With rev-vdW-DF2, we obtain for Rh(C$_2$H$_4$)$_2$(acac) adsorbed on the (111) facet of rhodium precovered with 6.4 CH$_3$ per square nanometre (1.57 nm² cell, acac: acetylacetonate) a net Bader charge on the adsorbate of 0.01 e, a work function change on adsorption of -0.15 eV and a highest harmonic wavenumber of the adsorbate of 3108 cm-1.
With r2SCAN+rVV10, we obtain for ruthenocene on clean Ru(0001) (0.99 intact molecules per nm²) (remark: partly dissociated, with a bond stretched by over 18%) a net Bader charge on the adsorbate of -0.40 e.
With rev-vdW-DF2, we obtain for O3 adsorbed on Ir(111) precovered with 1.9 (Cp) per nm² (1.61 nm² cell) (remark: includes a transfer of charge that depends on the cell, and is probably overstated; an adsorbed state may be short-lived; only a state on top of the layer, and a chemisorbed one may have been missed; it may split as it lands; the layer has a lower arrangement that the search missed) a net Bader charge on the adsorbate of -0.54 e, a work function change on adsorption of 0.89 eV and a highest harmonic wavenumber of the adsorbate of 1023 cm-1.